DFT results

With LDA on r2SCAN geometries, we obtain for the inversion domain boundary of the type IDB* on (11-20) in ZnO in P63mc (remark: not checked against measurements) a planar fault energy of 218 mJ/m². Calculations on the intrinsic stacking fault on (111) in a random diamond-cubic Si0.833Ge0.167 alloy (neglecting segregation) with HSE06 on r2SCAN geometries (remark: the same calculation in r2SCAN missed its lab check) yield a specific fault energy of 53.0 mJ/m². Calculations on the single Shockley stacking fault (4,2) on (0001) in SiC in P63mc (6H polytype, Zhdanov numbers counted towards the Si face, under 3% compressive strain along the plane's normal, counting the work against that constant stress) with LDA on r2SCAN geometries (remark: not checked against measurements) yield a planar fault energy of 3.2 mJ/m². Calculations on the intrinsic stacking fault on (111) in a random zinc-blende Ga0.75Al0.25Sb alloy (without segregation) with HSE06 on r2SCAN geometries (remark: the same calculation in r2SCAN missed its lab check) yield a specific fault energy of 37.4 mJ/m². Calculations on the (110) antiphase boundary in aluminum antimonide (AlSb) in F-43m (n = 10×10²⁰ cm⁻³) with HSE06 on r2SCAN geometries (remark: not checked against measurements; the cell has little or no gap) yield a planar fault energy of 400 mJ/m². With r²SCAN, we obtain for the coherent (111) twin boundary in gallium phosphide (GaP) in F-43m (rotational twin, free-electron concentration 10×10²⁰ cm⁻³) (remark: not checked against measurements) a planar fault energy of 13.9 mJ/m². With PBEsol on r2SCAN geometries, we obtain for the coherent (111) twin boundary in zinc sulfide (ZnS) in F-43m (rotational twin, free-electron concentration 2×10²⁰ cm⁻³) (remark: not checked against measurements) a planar fault energy of 6.9 mJ/m². Calculations on the intrinsic stacking fault (ISF) on (111) in aluminum phosphide (AlP) in F-43m with PBEsol on r2SCAN geometries yield a planar fault energy of 11.4 mJ/m². With RPBE on r2SCAN geometries, we obtain for the coherent twin boundary on (10-11) in Ti in P63/mmc (remark: not checked against measurements) a planar fault energy of 132 mJ/m². With r²SCAN, we obtain for the twin lamella three spacings thick on (111) in Ag in Fm-3m (both faces together) (remark: not checked against measurements) a planar fault energy of 19.8 mJ/m² and an unrelaxed fault energy of 20.1 mJ/m². Calculations on the I2 stacking fault on (0001) in a random wurtzite Al0.833In0.167N alloy (neglecting segregation) with r²SCAN (remark: this method missed its lab check) yield a specific fault energy of 139 mJ/m². Calculations on the coherent (111) twin boundary in ruthenium (Ru) in Fm-3m (in-plane biaxial strain of −2% (negative = compressive)) with RPBE on r2SCAN geometries (remark: not checked against measurements) yield a planar fault energy of -156 mJ/m². With r²SCAN, we obtain for the intrinsic stacking fault (ISF) on (111) in boron arsenide (BAs) in F-43m (ε_⊥ = +3% (tension positive), energies as enthalpies at the resulting constant normal stress) (remark: not checked against measurements) a planar fault energy of 20.0 mJ/m². With LDA on r2SCAN geometries, we obtain for the coherent (111) twin boundary in zinc telluride (ZnTe) in F-43m (twin of rotation type, equibiaxial in-plane tensile strain of 2%) (remark: not checked against measurements) a planar fault energy of 16.1 mJ/m². Calculations on the (111) superlattice intrinsic stacking fault in scandium trialuminide (Al3Sc) in Pm-3m (displaced by 1/3[-1-12], at an equibiaxial in-plane strain of 2% in tension) with LDA on r2SCAN geometries (remark: the same calculation in r2SCAN missed its lab check) yield a planar fault energy of 192 mJ/m². With LDA on r2SCAN geometries, we obtain for the (0001) I2 intrinsic stacking fault in gallium arsenide (GaAs) in P63mc a planar fault energy of -56.3 mJ/m².